Simulation summary

hydroxylated monoclinic-phase HfO₂ (1̄11), OH site density 2.3 per nm² terminal plus 2.3 per nm² bridging, reaction O-H* + Hf(OiPr)4 → O-Hf(OiPr)3* + iPrOH (first ligand exchange), 1.31 nm² supercell by r2SCAN+rVV10 -> d_Hf-O (new bond, final state) 1.92 angstrom